Simulation summary

| formula | space group | functional | remark | result |
|---|---|---|---|---|
| orthorhombic Cu2SrSe2 | Pnma | hybrid DFT (HSE06) | - | calculated bandgap 1.51 eV |
| orthorhombic Ir2RuZr3 | Cmmm | DFT (r2SCAN) | - | average QTAIM atomic volume of Zr 12.8 Å³; average QTAIM atomic volume of Ru 20.8 Å³; average QTAIM atomic volume of Ir 23.3 Å³ |
| tetragonal ZrCd2F8 | I-42m | r2SCAN shifted to the HSE06 gap | - | refractive index extrapolated to infinite wavelength 1.56; high-frequency dielectric constant ε∞ 2.44; n at 589 nm 1.57; birefringence Δn at long wavelengths 0.001; 589 nm birefringence 0.001; Abbe number 74 |
| tetragonal AuPdSc2 | P4/mmm | DFT (r2SCAN) | - | n(Sc 3d) per atom summed over filled states 1.8; mean energy of the filled scandium 3d states measured from the Fermi level -2.40 eV; n(Pd 4d) per atom summed over filled states 9.3; mean energy of the filled palladium 4d states measured from the Fermi level -3.64 eV; n(Au 5d) per atom summed over filled states 9.6; mean energy of the filled gold 5d states measured from the Fermi level -5.24 eV |
| orthorhombic HgLiCsS2 | Cmme | r2SCAN+rVV10 | - | electron density-of-states effective mass 0.54 mₑ; 300 K effective density of conduction-band states NC 9.9e+18 per cm³; energy separation to the next conduction band 0.08 eV; effective mass of holes 1.9 mₑ; density of states effective mass of holes 2.6 mₑ; Nv at 300 K 1.1e+20 per cm³ |
| triclinic OsBr3Cl2 | P-1 | r2SCAN+rVV10 | - | average volume per atom 27.1 Å³ per atom |
| K3LiTh2O6 | C2/m | DFT (r2SCAN) | - | avg. Bader charge (K) 0.82 e; avg. Bader charge (Li) 0.92 e; avg. Bader charge (Th) 2.63 e; avg. Bader charge (O) -1.44 e |
| monoclinic Y8P4Se3 | C2/m | DFT (r2SCAN) | - | average QTAIM atomic volume of Y 18.3 Å³; average QTAIM atomic volume of P 31.7 Å³; average QTAIM atomic volume of Se 31.5 Å³ |
| tetragonal CoTiY | P4/nmm | DFT (r2SCAN) | - | avg. Bader charge (Y) 1.36 e; avg. Bader charge (Ti) 0.98 e; avg. Bader charge (Co) -2.33 e |
| rhombohedral In2C3N6 | R-3c | DFT (r2SCAN) | - | hole effective mass in the ab plane 3.3 mₑ; c-axis hole effective mass 2.2 mₑ |
| rhombohedral K2WO8 | R-3c | r2SCAN+SOC | - | spin splitting ΔEVB 0.00 meV; valence-band spin-splitting constant 0.00 eV Å; conduction-band spin splitting 0.00 meV; k-linear conduction-band spin-splitting coefficient 0.00 eV Å |
| monoclinic UTl2NaCl6 | C2/m | r2SCAN+U | - | effective mass of electrons at an angle of 8° to the normal of the (100) plane 0.45 mₑ; effective mass of electrons along the crystallographic b axis 0.65 mₑ; me* at 8° from c 0.96 mₑ |
| orthorhombic Zn6Ni5Mn | Immm | DFT (r2SCAN) | metallic, and in good metals electrons carry most of the heat | bulk/shear modulus ratio 2.54; vl 5.22 km s⁻¹; vt 2.65 km s⁻¹; Debye velocity 2.97 km s⁻¹; Debye temperature (ΘD) 387 K; glass limit of κ_lat 1.1 W/(m·K) |
| tetragonal RuAlCa2O6 | P4/mmm | r2SCAN shifted to the HSE06 gap | - | ordinary index no at 589 nm (E ⊥ c) 2.93; refractive index along the c axis at 589 nm 3.06 |
| VWMoCr | F-43m | DFT (r2SCAN) | - | density of states at the Fermi energy 0.62 per eV per atom |
| orthorhombic FeBaN3 | Cmcm | DFT (r2SCAN) | elastically unstable | crystallographic density Dx 5.15 g/cm3 |
| PaICl | C2/m | r2SCAN+rVV10 | - | n(Pa 6d) per atom summed over filled states 2.8; DOS-weighted average of E − E_VBM over occupied Pa 6d states -3.00 eV; n(Pa 5f) per atom summed over filled states 1.7; DOS-weighted average of E − E_VBM over occupied Pa 5f states -0.97 eV; n(I 5p) per atom summed over filled states 4.9; DOS-weighted average of E − E_VBM over occupied I 5p states -3.82 eV |
| orthorhombic Al2Mn | Cmmm | DFT (r2SCAN) | - | magnetic moment 0.00 μB per atom |
| rhombohedral Ga3Au6La2 | R-3c | DFT (r2SCAN) | - | avg. Bader charge (La) 1.71 e; avg. Bader charge (Au) -0.79 e; avg. Bader charge (Ga) 0.44 e |
| orthorhombic InAu6Zr | Pmm2 | DFT (r2SCAN) | - | absorption cross section per particle volume (C_abs/V) for a small sphere immersed in water, 400 to 700 nm 14 μm²/μm³; absorption cross section per particle volume (C_abs/V) for a small sphere immersed in water, 700 to 1350 nm 4.5 μm²/μm³ |
| cubic PaRb2At6 | Fm-3m | r2SCAN+rVV10 | - | n(At 6p) per atom summed over filled states 5.3; DOS-weighted average of E − E_VBM over occupied At 6p states -2.48 eV |
| monoclinic NbTi5N6 | C2/m | DFT (r2SCAN) | - | imaginary part of the interband dielectric function at 3 eV 2.0; imaginary part of the interband dielectric function at 5 eV 5.3 |
| tetragonal Cr2ScB2 | I4/mmm | DFT (r2SCAN) | - | unsigned quadrupole coupling constant (QCC) of Cr 8.65 MHz; highest-frequency Cr NQR line 4.32 MHz; electric field gradient Vzz at B -0.43 ×10²¹ V/m²; ηQ(B) 0.00; unsigned quadrupole coupling constant (QCC) of B 0.419 MHz; highest-frequency B NQR line 0.209 MHz |
| monoclinic Al4La2Ba6O15 | P2/c | DFT (r2SCAN) | - | electron effective mass m* 0.72 mₑ |
| rock-salt LaO | Fm-3m | DFT (r2SCAN) | - | elastic modulus c11 264 GPa; elastic modulus c12 70.2 GPa; elastic modulus c44 50.7 GPa |
| tetragonal K4Nb8SiO34P4 | P-4m2 | r2SCAN+SOC | - | spin splitting ΔEVB 0.00 meV; conduction-band spin splitting 0.00 meV; k-linear conduction-band spin-splitting coefficient 0.08 eV Å |
| BaPt2Sb2 | C2/m | DFT (r2SCAN) | - | imaginary part of the interband dielectric function at 0.5 eV 48; imaginary part of the interband dielectric function at 0.75 eV 30; imaginary part of the interband dielectric function at 1 eV 27; imaginary part of the interband dielectric function at 1.25 eV 25; imaginary part of the interband dielectric function at 1.5 eV 17; imaginary part of the interband dielectric function at 2 eV 11 |
| tetragonal IrLi4O5 | I4/m | DFT (r2SCAN) | - | formation energy -1.64 eV per atom |
| orthorhombic SnNiMg4 | Immm | DFT (r2SCAN) | - | Drude plasma energy ħΩ_p 3.13 eV; √⟨v_F²⟩ 5.62 ×10⁵ m/s; figure of merit ρ0λ 30.0 ×10⁻¹⁶ Ω m²; lowest plasma frequency ωp 2.76 eV; maximum plasma energy ħω_p 3.62 eV; resistivity–mean free path product along the best axis 25.4 ×10⁻¹⁶ Ω m² |
| trigonal Cu2ScLaSi2 | P-3m1 | DFT (r2SCAN) | - | unscreened Drude plasma frequency ħω_p 2.92 eV; unscreened plasma energy (minimum over polarisation directions) 2.18 eV; ħω of the lowest plasmon 14.40 eV; opaque-surface solar absorptance α_sol 51 %; visible light transmission (VLT) through a 10 nm film 26 %; hyperbolic bandwidth 0.00 eV |
| tetragonal Au8Zr | I4/mmm | DFT (r2SCAN) | - | real part of the relative permittivity at 633 nm -7.2; imaginary permittivity ε″ at 633 nm 11 |
| orthorhombic Zn10MgSc | Pmmm | DFT (r2SCAN) | - | elastic modulus c44 35.4 GPa; elastic modulus c55 44.0 GPa; elastic modulus c66 54.3 GPa |